First-principles data

| compound | method | remark | result |
|---|---|---|---|
| an O vacancy holding one H in amorphous In-Hf-Zn oxide (In:Hf:Zn = 3:1:2) | HISS | a learned potential made the glass; not checked against measurements; leaves out levels buried in the valence band; some of its traps are shallow in r2SCAN, and may ionise in a larger cell | σ_sites of the occupied KS defect level, charge -1 0.48 eV |
| oxygen vacancy in amorphous mixed In–Ti oxide, metal ratio In:Ti = 5:1 | HISS | a learned potential made the glass; leaves out levels buried in the valence band; some of its traps are shallow in r2SCAN, and may ionise in a larger cell | σ_sites of the occupied KS defect level, charge 0 0.47 eV |